Relaxed structures from a DFT study of interstitial N at the Si core of the 90° Shockley partial in SiC (F-43m)

They can include metastable forms and reference structures, such as a clean host or a free molecule. Learned potentials proposed many of the starting structures, and made any amorphous part.

The defect in the dipole's cell (C288NSi288, charge +3), relaxed in r2SCAN:
577
Lattice="15.0888 -15.1411 0.0158 16.9147 15.1411 -0.0209 0 0 12.3218" pbc="T T T"
C 12.055 -10.411 0.012
C 17.4 -10.401 0.012
Si 13.835 -9.777 0.011
Si 19.152 -9.752 0.022
C 8.441 -7.885 0.015
C 13.82 -7.877 0.011
C 19.141 -7.88 0.02
Si 15.607 -7.255 0.012
Si 20.908 -7.257 0.025
Si 10.235 -7.245 0.013
C 15.64 -5.362 0.011
C 20.928 -5.387 0.021
C 10.261 -5.317 0.011
Si 22.701 -4.787 0.032
Si 12.082 -4.714 0.013
Si 17.432 -4.738 0.011
C 22.752 -2.904 0.029
C 27.844 -2.916 0.007
C 12.172 -2.813 0.022
C 17.533 -2.848 0.005
Si 14.027 -2.197 0.013
C 14.278 -0.312 0.017
Si 16.095 0.326 -0.001
C 16.278 2.211 0.006
C 27.271 2.158 0.004
C 11.064 2.328 0.018
Si 18.087 2.842 0
Si 29.045 2.83 -0.009
Si 12.828 2.9 0.013
C 18.154 4.731 0.004
C 23.55 4.678 0.028
C 7.581 4.795 -0.008
C 12.865 4.76 0.017
Si 19.953 5.349 0.006
Si 25.352 5.322 0.003
Si 9.348 5.394 0.007
Si 14.633 5.38 0.009
C 9.343 7.24 0.011
C 19.965 7.248 0.002
C 14.634 7.253 0.011
Si 11.107 7.857 0.028
Si 16.4 7.887 0.002
Si 21.752 7.875 0.003
C 16.36 9.772 -0.005
C 21.724 9.781 -0.01
Si 12.827 10.358 0.008
Si 18.121 10.404 -0.013
Si 10.894 0.491 0.146
Si 23.547 2.751 0.065
C 11.081 9.715 0.053
Si 24.523 -2.324 0.173
C 25.057 -0.501 0.606
Si 8.691 0.513 1.028
C 26.59 -0.493 1.314
C 13.058 -12.934 1.542
Si 14.817 -12.296 1.545
C 14.741 -10.405 1.548
C 7.54 -5.305 1.542
Si 9.346 -4.661 1.524
C 20.147 -2.873 1.546
C 3.8 -2.838 1.536
C 9.361 -2.664 1.495
Si 5.559 -2.185 1.518
Si 16.703 -2.206 1.544
Si 11.311 -2.146 1.545
C 22.17 -0.385 1.492
C 5.287 -0.299 1.512
C 16.942 -0.32 1.526
Si 3.463 0.33 1.523
Si 18.771 0.31 1.5
Si 30.177 0.312 1.502
C 3.282 2.216 1.529
C 18.964 2.197 1.532
C 8.472 2.317 1.478
Si 20.801 2.8 1.535
Si 5.012 2.87 1.528
Si 15.438 2.856 1.547
Si 10.213 2.956 1.543
C 15.497 4.737 1.549
C 20.848 4.705 1.544
C 26.245 4.666 1.538
Si 6.709 5.381 1.548
Si 17.28 5.368 1.544
C 22.665 7.246 1.547
C 17.288 7.255 1.543
Si 19.067 7.881 1.539
C 19.031 9.777 1.531
Si 15.461 10.396 1.536
Si 20.803 10.407 1.525
C 15.371 12.281 1.52
Si 17.107 12.928 1.514
C 16.903 14.821 1.502
C 20.049 -10.4 1.555
Si 11.13 -9.806 1.553
Si 16.507 -9.773 1.551
C 11.127 -7.879 1.554
C 16.491 -7.886 1.551
C 21.783 -7.902 1.563
Si 12.927 -7.253 1.553
Si 18.263 -7.255 1.556
Si 23.548 -7.293 1.564
Si 7.541 -7.248 1.554
C 18.291 -5.373 1.552
C 23.542 -5.449 1.568
C 12.959 -5.342 1.557
Si 20.067 -4.756 1.557
Si 25.291 -4.836 1.631
Si 14.773 -4.732 1.552
C 14.875 -2.837 1.552
Si 21.925 -2.275 1.559
Si 26.964 -2.328 1.555
C 11.712 -0.287 1.625
Si 13.503 0.344 1.566
C 13.647 2.224 1.556
Si 26.271 2.723 1.55
C 10.228 4.793 1.559
Si 22.655 5.319 1.566
Si 11.998 5.392 1.556
C 11.991 7.246 1.565
Si 13.751 7.878 1.552
C 13.713 9.751 1.551
C 25.262 -2.995 1.718
C 24.386 2.105 1.657
Si 23.921 0.23 1.87
C 8.038 -0.143 2.674
Si 8.404 -2.191 3.035
C 29.281 -0.336 3.001
Si 21.344 0.266 3.022
Si 27.401 0.264 2.959
Si 6.136 0.37 3.018
C 15.727 -12.928 3.081
Si 17.474 -12.291 3.082
C 12.051 -10.419 3.088
C 17.402 -10.409 3.088
Si 13.834 -9.782 3.087
Si 19.156 -9.772 3.09
C 8.44 -7.883 3.096
C 13.821 -7.882 3.09
C 19.136 -7.9 3.093
Si 15.608 -7.258 3.09
Si 20.898 -7.281 3.097
Si 10.23 -7.234 3.089
C 15.643 -5.365 3.09
C 20.904 -5.424 3.096
C 10.246 -5.277 3.083
Si 22.67 -4.848 3.101
Si 6.617 -4.698 3.082
Si 12.077 -4.705 3.095
Si 17.433 -4.738 3.09
C 22.674 -3.023 3.095
C 27.848 -2.902 3.102
C 12.156 -2.783 3.103
C 17.533 -2.849 3.086
C 6.57 -2.749 3.072
Si 2.86 -2.211 3.074
Si 14.043 -2.193 3.092
Si 19.329 -2.225 3.084
C 2.646 -0.319 3.06
C 14.313 -0.307 3.099
C 19.546 -0.337 3.061
Si 0.829 0.322 3.057
Si 16.134 0.329 3.08
Si 10.94 0.427 3.131
C 5.917 2.235 3.068
C 16.292 2.213 3.083
C 21.661 2.154 3.099
C 27.246 2.164 3.062
C 11.037 2.277 3.114
Si 18.099 2.842 3.077
Si 29.034 2.818 3.056
Si 7.638 2.875 3.083
Si 12.824 2.889 3.091
C 7.608 4.744 3.088
C 18.161 4.733 3.082
C 23.548 4.679 3.128
C 12.857 4.751 3.098
Si 25.352 5.321 3.086
Si 9.351 5.405 3.093
Si 14.633 5.376 3.089
Si 19.959 5.351 3.084
C 9.34 7.25 3.095
C 14.632 7.25 3.091
C 19.972 7.255 3.08
Si 11.11 7.854 3.111
Si 16.4 7.885 3.083
Si 21.762 7.883 3.083
C 11.09 9.701 3.135
C 16.359 9.771 3.076
C 21.743 9.805 3.07
Si 12.827 10.362 3.097
Si 18.12 10.402 3.07
C 18.025 12.292 3.056
Si 14.464 12.917 3.051
Si 23.537 2.753 3.186
Si 24.356 -2.349 3.27
C 9.119 -0.043 3.542
C 23.843 -0.515 3.734
C 22.304 -0.505 4.409
C 26.734 -0.38 4.544
C 13.043 -12.937 4.616
Si 14.81 -12.3 4.617
C 14.736 -10.408 4.626
C 20.051 -10.398 4.626
Si 11.149 -9.783 4.629
Si 16.504 -9.775 4.625
C 11.137 -7.865 4.626
C 16.489 -7.889 4.629
C 21.784 -7.894 4.636
Si 18.26 -7.259 4.628
Si 7.542 -7.247 4.638
Si 12.934 -7.248 4.628
C 18.287 -5.38 4.631
C 7.542 -5.298 4.63
C 12.965 -5.341 4.627
Si 20.062 -4.77 4.631
Si 9.348 -4.665 4.633
Si 14.777 -4.733 4.63
C 20.134 -2.896 4.627
C 3.808 -2.834 4.615
C 14.881 -2.838 4.63
C 9.362 -2.621 4.642
Si 21.907 -2.331 4.617
Si 26.959 -2.271 4.632
Si 5.572 -2.186 4.618
Si 11.31 -2.162 4.639
Si 16.706 -2.205 4.627
C 5.336 -0.298 4.571
C 16.936 -0.318 4.627
N 11.755 -0.241 4.627
Si 3.482 0.333 4.584
Si 18.75 0.315 4.609
Si 30.151 0.31 4.559
Si 13.553 0.365 4.628
C 3.287 2.218 4.601
C 13.652 2.23 4.633
C 18.952 2.203 4.622
Si 20.782 2.816 4.624
Si 26.341 2.804 4.635
Si 5.015 2.871 4.605
Si 15.451 2.861 4.625
C 15.5 4.74 4.629
C 20.842 4.717 4.629
C 26.281 4.712 4.621
C 10.235 4.809 4.634
Si 22.65 5.333 4.65
Si 6.709 5.389 4.616
Si 12.005 5.4 4.641
Si 17.285 5.368 4.624
C 11.994 7.251 4.649
C 17.291 7.256 4.623
C 22.664 7.255 4.63
Si 13.755 7.879 4.633
Si 19.07 7.882 4.62
C 13.718 9.747 4.631
C 19.035 9.778 4.611
Si 15.462 10.399 4.615
Si 20.807 10.409 4.611
C 15.369 12.287 4.598
Si 17.106 12.93 4.592
C 16.89 14.822 4.562
Si 23.549 -7.282 4.651
C 23.544 -5.432 4.654
Si 25.301 -4.824 4.69
C 25.277 -2.975 4.743
C 24.56 2.141 4.741
C 8.501 2.319 4.698
Si 10.235 2.982 4.654
Si 24.989 0.257 4.953
Si 8.873 0.573 5.251
C 2.646 -0.311 6.125
C 19.631 -0.341 6.109
C 29.363 -0.338 6.116
Si 0.816 0.323 6.126
Si 21.517 0.257 6.052
Si 27.568 0.263 6.077
Si 6.022 0.371 6.147
Si 10.976 0.527 6.134
C 21.692 2.155 6.141
Si 29.045 2.83 6.149
C 18.03 12.298 6.137
Si 14.469 12.909 6.138
C 15.719 -12.927 6.154
Si 17.464 -12.286 6.153
C 12.055 -10.411 6.169
C 17.401 -10.402 6.162
Si 13.836 -9.777 6.168
Si 19.152 -9.751 6.158
C 8.442 -7.882 6.178
C 13.821 -7.878 6.169
C 19.142 -7.879 6.166
Si 15.608 -7.256 6.17
Si 20.908 -7.255 6.172
Si 10.236 -7.243 6.166
C 15.642 -5.362 6.171
C 20.928 -5.385 6.175
C 10.261 -5.306 6.156
Si 22.701 -4.786 6.191
Si 6.591 -4.712 6.173
Si 12.082 -4.711 6.162
Si 17.434 -4.738 6.17
C 22.752 -2.903 6.19
C 27.845 -2.915 6.168
C 6.518 -2.814 6.163
C 12.173 -2.788 6.156
C 17.536 -2.847 6.168
Si 2.868 -2.203 6.155
Si 14.041 -2.196 6.167
Si 19.34 -2.223 6.16
Si 8.295 -2.147 6.214
C 14.28 -0.309 6.169
Si 16.108 0.33 6.162
C 16.283 2.214 6.168
C 27.271 2.159 6.163
C 5.882 2.254 6.159
C 11.114 2.357 6.177
Si 18.092 2.845 6.162
Si 23.548 2.751 6.227
Si 12.862 2.926 6.186
Si 7.577 2.965 6.184
C 18.157 4.733 6.166
C 23.551 4.68 6.19
C 7.583 4.801 6.172
C 12.879 4.777 6.177
Si 25.353 5.323 6.165
Si 9.349 5.404 6.176
Si 14.644 5.39 6.173
Si 19.955 5.351 6.168
C 9.343 7.247 6.176
C 14.64 7.261 6.172
C 19.967 7.25 6.163
Si 11.108 7.862 6.192
Si 16.404 7.891 6.164
Si 21.754 7.878 6.167
C 11.082 9.718 6.215
C 16.363 9.776 6.156
C 21.728 9.784 6.154
Si 12.828 10.36 6.17
Si 18.124 10.407 6.151
Si 24.523 -2.323 6.334
C 7.767 -0.302 6.381
C 25.057 -0.5 6.766
C 26.591 -0.492 7.474
C 13.057 -12.933 7.699
Si 14.815 -12.294 7.7
C 14.741 -10.404 7.706
C 20.029 -10.36 7.698
Si 11.131 -9.805 7.711
Si 16.507 -9.771 7.705
C 11.127 -7.879 7.709
C 16.492 -7.885 7.709
C 21.775 -7.872 7.717
Si 12.927 -7.251 7.709
Si 18.263 -7.255 7.709
Si 23.547 -7.284 7.726
Si 7.541 -7.245 7.721
C 18.292 -5.373 7.71
C 23.543 -5.442 7.73
C 7.545 -5.305 7.707
C 12.957 -5.337 7.708
Si 20.068 -4.755 7.715
Si 9.358 -4.682 7.693
Si 14.771 -4.73 7.711
C 20.147 -2.872 7.707
C 3.811 -2.824 7.706
C 9.403 -2.751 7.657
C 14.869 -2.834 7.713
Si 21.925 -2.274 7.72
Si 26.965 -2.327 7.716
Si 5.575 -2.153 7.71
Si 11.298 -2.153 7.689
Si 16.698 -2.207 7.707
C 22.17 -0.385 7.654
C 5.222 -0.265 7.689
C 11.64 -0.271 7.669
C 16.927 -0.321 7.695
Si 3.421 0.345 7.685
Si 18.765 0.31 7.666
Si 30.176 0.314 7.657
Si 13.467 0.351 7.707
C 3.253 2.231 7.683
C 13.653 2.226 7.718
C 18.962 2.197 7.695
C 8.433 2.328 7.728
Si 26.271 2.724 7.711
Si 20.8 2.801 7.698
Si 4.962 2.924 7.674
Si 10.213 2.922 7.728
Si 15.44 2.856 7.713
C 15.499 4.738 7.711
C 20.848 4.706 7.706
C 26.246 4.666 7.699
C 10.219 4.771 7.716
Si 22.656 5.321 7.729
Si 6.687 5.426 7.697
Si 11.994 5.384 7.719
Si 17.282 5.369 7.707
C 11.988 7.241 7.727
C 22.666 7.247 7.709
C 17.291 7.258 7.704
Si 13.75 7.876 7.714
Si 19.07 7.886 7.702
C 13.713 9.75 7.712
C 19.037 9.783 7.694
Si 15.461 10.396 7.697
Si 20.811 10.419 7.692
C 15.37 12.282 7.68
Si 17.105 12.93 7.673
C 16.9 14.823 7.651
Si 25.292 -4.833 7.793
C 24.387 2.105 7.818
C 25.263 -2.992 7.88
Si 23.921 0.23 8.032
Si 8.177 0.526 7.964
Si 27.402 0.265 9.119
C 15.712 -12.925 9.241
Si 17.453 -12.279 9.243
C 12.052 -10.417 9.248
C 17.395 -10.399 9.248
Si 13.834 -9.78 9.247
C 13.82 -7.879 9.249
C 10.252 -5.309 9.245
Si 6.644 -4.656 9.247
C 17.529 -2.851 9.248
C 6.644 -2.663 9.235
Si 2.85 -2.201 9.234
Si 19.326 -2.228 9.245
Si 8.594 -2.15 9.238
C 2.601 -0.308 9.217
C 9.163 -0.317 9.223
C 19.541 -0.34 9.223
C 29.283 -0.334 9.161
Si 0.805 0.325 9.216
Si 16.091 0.328 9.244
Si 21.341 0.266 9.184
Si 5.954 0.537 9.216
C 16.284 2.211 9.248
C 27.247 2.164 9.223
C 5.813 2.378 9.228
Si 18.093 2.84 9.24
Si 29.034 2.82 9.217
Si 7.552 3.02 9.237
C 18.16 4.733 9.244
C 7.574 4.838 9.242
Si 25.353 5.319 9.247
Si 19.96 5.353 9.246
C 19.977 7.261 9.241
Si 16.397 7.883 9.244
Si 21.769 7.895 9.245
C 16.357 9.769 9.237
C 21.76 9.826 9.232
Si 18.118 10.403 9.231
C 18.019 12.293 9.217
Si 14.463 12.918 9.212
Si 19.144 -9.752 9.251
C 8.441 -7.889 9.257
C 19.132 -7.887 9.254
Si 15.608 -7.257 9.25
Si 20.893 -7.265 9.258
Si 10.234 -7.241 9.251
C 15.64 -5.364 9.251
C 20.902 -5.414 9.257
Si 22.67 -4.843 9.262
Si 12.071 -4.702 9.252
Si 17.432 -4.74 9.252
C 22.675 -3.02 9.256
C 27.848 -2.902 9.263
C 12.144 -2.79 9.253
Si 14.012 -2.192 9.254
C 14.248 -0.305 9.26
Si 10.883 0.364 9.26
C 11.026 2.235 9.254
C 21.66 2.153 9.26
Si 23.536 2.752 9.348
Si 12.806 2.866 9.257
C 12.849 4.736 9.257
C 23.547 4.677 9.29
Si 9.348 5.409 9.253
Si 14.626 5.368 9.251
C 14.629 7.245 9.252
C 9.342 7.253 9.255
Si 11.111 7.854 9.272
C 11.091 9.701 9.296
Si 12.827 10.361 9.258
Si 24.356 -2.347 9.432
C 23.843 -0.514 9.895
Si 8.196 0.534 10.498
C 22.304 -0.505 10.57
C 26.736 -0.38 10.706
C 5.206 -0.267 10.73
Si 30.147 0.31 10.723
C 8.426 2.331 10.745
C 16.882 14.823 10.729
C 13.04 -12.936 10.78
Si 14.807 -12.298 10.784
C 14.735 -10.406 10.79
C 20.03 -10.358 10.803
Si 11.149 -9.783 10.792
Si 16.503 -9.773 10.792
C 11.137 -7.869 10.792
C 16.488 -7.887 10.793
C 21.777 -7.869 10.803
Si 18.26 -7.259 10.797
Si 23.549 -7.278 10.812
Si 7.539 -7.247 10.795
Si 12.931 -7.246 10.79
C 18.286 -5.381 10.795
C 23.545 -5.429 10.815
C 7.544 -5.308 10.79
C 12.961 -5.34 10.79
Si 20.061 -4.769 10.796
Si 9.357 -4.686 10.799
Si 14.77 -4.729 10.791
C 20.134 -2.897 10.789
C 3.807 -2.827 10.768
C 9.399 -2.758 10.816
C 14.868 -2.836 10.79
Si 21.907 -2.331 10.778
Si 26.959 -2.271 10.793
Si 5.571 -2.154 10.754
Si 11.291 -2.157 10.823
Si 16.693 -2.207 10.787
C 16.917 -0.32 10.782
Si 3.414 0.345 10.751
Si 13.438 0.346 10.82
Si 18.738 0.313 10.766
C 3.252 2.232 10.769
C 13.638 2.222 10.798
C 18.948 2.201 10.783
Si 20.779 2.815 10.785
Si 26.342 2.803 10.797
Si 4.962 2.924 10.783
Si 10.204 2.914 10.783
Si 15.431 2.851 10.788
C 15.494 4.734 10.79
C 20.84 4.715 10.79
C 26.281 4.71 10.782
C 10.216 4.766 10.788
Si 22.648 5.332 10.81
Si 6.689 5.426 10.788
Si 11.989 5.377 10.799
Si 17.279 5.365 10.785
C 11.987 7.235 10.808
C 17.289 7.254 10.783
C 22.663 7.253 10.789
Si 13.749 7.87 10.793
Si 19.069 7.883 10.78
C 13.714 9.741 10.791
C 19.035 9.779 10.77
Si 15.459 10.396 10.776
Si 20.809 10.416 10.768
C 15.365 12.284 10.758
Si 17.1 12.93 10.752
Si 25.302 -4.823 10.851
C 25.278 -2.974 10.904
C 11.584 -0.271 10.866
C 24.561 2.14 10.902
Si 24.99 0.257 11.115
C 7.743 -0.304 12.027
Si 8.29 -2.152 12.248
Si 21.516 0.256 12.211
Si 27.568 0.263 12.24
C 15.716 -12.927 12.324
Si 17.462 -12.286 12.331
Si 6.588 -4.715 12.322
C 6.511 -2.816 12.307
Si 2.861 -2.205 12.311
Si 19.337 -2.224 12.32
C 2.628 -0.313 12.304
C 19.629 -0.342 12.265
C 29.363 -0.339 12.281
Si 0.809 0.322 12.299
Si 5.999 0.366 12.267
C 21.692 2.154 12.301
C 5.875 2.252 12.295
Si 7.575 2.957 12.299
C 18.025 12.295 12.295
Si 14.468 12.908 12.3
